* Y4ZnTe3 (space group Cmmm): r²SCAN+rVV10 Wulff shape elongation 1.03, degree of flatness of the equilibrium particle shape 1.04, dominant facet family's share of the equilibrium crystal shape (ECS) area 66 %, mean specific surface energy of the Wulff polyhedron 0.74 J m⁻², formation energy of a 5-nanometer particle -1.094 eV atom⁻¹, degree of sphericity of the equilibrium crystal habit 0.83
* BaCu2O2 (space group I41/amd): r2SCAN meta-GGA Wulff shape elongation 1.04, degree of flatness of the equilibrium particle shape 1, dominant facet family's share of the equilibrium crystal shape (ECS) area 36 %, mean specific surface energy of the Wulff polyhedron 0.71 J m⁻², formation energy of a 5-nanometer particle -1.402 eV atom⁻¹, degree of sphericity of the equilibrium crystal habit 0.94
* Rb12O3Br5 (space group P-62m): r²SCAN+rVV10 Wulff shape elongation 1.15, degree of flatness of the equilibrium particle shape 1, dominant facet family's share of the equilibrium crystal shape (ECS) area 56 %, mean specific surface energy of the Wulff polyhedron 0.20 J m⁻², formation energy of a 5-nanometer particle -1.430 eV atom⁻¹
* Ca4In2O (space group I41/amd): r²SCAN+rVV10 Wulff shape elongation 1.02, degree of flatness of the equilibrium particle shape 1, dominant facet family's share of the equilibrium crystal shape (ECS) area 30 %, mean specific surface energy of the Wulff polyhedron 0.87 J m⁻², formation energy of a 5-nanometer particle -1.134 eV atom⁻¹, degree of sphericity of the equilibrium crystal habit 0.96
* RbNbO(AsO4)Cl (space group P4/nmm): r²SCAN+rVV10 (remark: with most of the surface rearranged) Wulff shape elongation 1, degree of flatness of the equilibrium particle shape 2.09, dominant facet family's share of the equilibrium crystal shape (ECS) area 42 %, mean specific surface energy of the Wulff polyhedron 0.49 J m⁻², formation energy of a 5-nanometer particle -2.073 eV atom⁻¹, degree of sphericity of the equilibrium crystal habit 0.82
* Sc3Ni6Zn2 (space group Im-3m): r²SCAN+rVV10 Wulff shape elongation 1, degree of flatness of the equilibrium particle shape 1, mean specific surface energy of the Wulff polyhedron 2.008 J m⁻², formation energy of a 5-nanometer particle -0.235 eV atom⁻¹, degree of sphericity of the equilibrium crystal habit 0.95
* MnPt6Sb (space group P4/mmm): r2SCAN meta-GGA (remark: with most of the surface rearranged) Wulff shape elongation 1, degree of flatness of the equilibrium particle shape 1.19, mean specific surface energy of the Wulff polyhedron 1.47 J m⁻², formation energy of a 5-nanometer particle -0.177 eV atom⁻¹, degree of sphericity of the equilibrium crystal habit 0.94
* Mg5Rh3 (space group I4/mmm): r²SCAN+rVV10 (remark: with most of the surface rearranged) Wulff shape elongation 1, degree of flatness of the equilibrium particle shape 1.08, dominant facet family's share of the equilibrium crystal shape (ECS) area 25 %, mean specific surface energy of the Wulff polyhedron 1.422 J m⁻², formation energy of a 5-nanometer particle -0.214 eV atom⁻¹, degree of sphericity of the equilibrium crystal habit 0.96